First-principles data

amorphous In-Ga-Zn-O (In:Ga:Zn = 3:2:1), metal atom (of those within 4 Å) whose 1s level changes most at an O vacancy (charge +2) / LAK on r2SCAN geometries (remark: such values missed their lab check, which had only other elements; a learned potential made the glass; some sites aren't minima in HSE06; some sites include a lasting rearrangement of the glass) / mean abs(C_Q) of ¹¹⁵In over 18 sites where the atom is In: 257 MHz / magnitude of the ¹¹⁵In NQCC C_Q, lowest of 18 In-occupied sites: 181 MHz / magnitude of the ¹¹⁵In NQCC C_Q, highest of 18 In-occupied sites: 339 MHz / spread (1 s.d.) in the absolute value of the nuclear quadrupole coupling constant C_Q of ¹¹⁵In among 18 sites where the atom is indium: 48 MHz